Calculated properties

* HfTiSbSe$_6$ (C2/m, No. 12): r2SCAN+rVV10 density 5.98 g/cm3, E$_{hull}$ (compound itself excluded from the hull) 37 meV/atom, crystal binding energy relative to isolated atoms 4.40 eV per atom
* RuPSe (P2$_1$/c, No. 14): r2SCAN+rVV10 density 7.17 g/cm3, crystal binding energy relative to isolated atoms 4.87 eV per atom; vs expt.: density = 7.14 g/cm³ (arsenopyrite type, 298 K, X-ray density)
* Ce$_2$Cl$_5$F$_2$ (Cmmm, No. 65): r2SCAN+U density 3.05 g/cm3, E$_{hull}$ (compound itself excluded from the hull) 46 meV/atom
* PbAl$_2$O$_4$ (Ama2, No. 40): r²SCAN density 5.42 g/cm3, E$_{hull}$ (compound itself excluded from the hull) 6 meV/atom, crystal binding energy relative to isolated atoms 5.77 eV per atom; vs expt.: PbAl2O4 (P21): density = 5640 kg/m³, or 5.64 g/cm³